Calculated properties

PbPuV2O8 (space group C2/m)
functional: r2SCAN shifted to the HSE06 gap
direct absorption onset at α = 1 μm⁻¹: 2.88 eV
theoretical absorption onset energy minus bandgap: 0.08 eV
direct absorption onset at α = 10 μm⁻¹: 4.61 eV
absorption coefficient at 589 nm from direct transitions: 0.00 per μm
ideal solar conversion efficiency of a 0.5 micron thick PV cell without phonon-assisted absorption: 4.3 %

C8H18Cl3FeN2O6 (space group C2)
functional: r2SCAN+U+rVV10 shifted to the HSE06 gap
direct absorption onset at α = 1 μm⁻¹: 3.61 eV
theoretical absorption onset energy minus bandgap: 0.20 eV
direct absorption onset at α = 10 μm⁻¹: 4.27 eV
absorption coefficient at 589 nm from direct transitions: 0.00 per μm
ideal solar conversion efficiency of a 0.5 micron thick PV cell without phonon-assisted absorption: 0.8 %